First-principles data

When ordered MgAuIn₀.₅Ga₀.₅ [P4̄m2] is calculated with DFT-r2SCAN, the volumetric mass density is 8.22 g/cm³, the decomposition energy (negative if stable) is 17 meV atom⁻¹, the cohesive energy E_c is 3.02 eV per atom and the density of states at the Fermi level is 0.38 per eV per atom. We ran DFT-r2SCAN on Zn₂₃Tm₆ [Fm3̄m] and found that its volumetric mass density is 8.70 g/cm³, its decomposition energy (negative if stable) is 13 meV atom⁻¹ and its density of states at the Fermi level is 0.29 per eV per atom. We ran r2SCAN+rVV10 on tellurium dioxide (TeO₂) [P2₁2₁2₁] and found that its volumetric mass density is 6.08 g/cm³, its decomposition energy (negative if stable) is -65 meV atom⁻¹ and its cohesive energy E_c is 3.85 eV per atom. When TeO2 (P41212) is measured, the density is 5.75 g/cm³ and the cohesive energy is 3.57 eV per atom (heats of formation). We ran DFT-r2SCAN on RhTcSi₂ [Fm3̄m] and found that its volumetric mass density is 8.44 g/cm³, its decomposition energy (negative if stable) is 73 meV atom⁻¹, its cohesive energy E_c is 5.87 eV per atom and its density of states at the Fermi level is 0.13 per eV per atom. When MgKP [P4/nmm] is calculated with r2SCAN+rVV10, the volumetric mass density is 2.13 g/cm³, the decomposition energy (negative if stable) is -173 meV atom⁻¹ and the cohesive energy E_c is 2.92 eV per atom. We ran DFT-PBEsol on GaSi₂N₂ [P3̄m1] and found that its volumetric mass density is 3.64 g/cm³ and its density of states at the Fermi level is 0.15 per eV per atom. When indium monosulfide (InS) [Pnma] is calculated with DFT-r2SCAN, the volumetric mass density is 4.54 g/cm³, the decomposition energy (negative if stable) is 5 meV atom⁻¹ and the cohesive energy E_c is 3.38 eV per atom. Experimentally, InS (Pnnm) has a density of 5.18 g/cm³. We ran DFT-r2SCAN on cesium germanium triiodide (CsGeI₃) [R3m] and found that its volumetric mass density is 4.36 g/cm³, its decomposition energy (negative if stable) is -16 meV atom⁻¹ and its cohesive energy E_c is 2.59 eV per atom.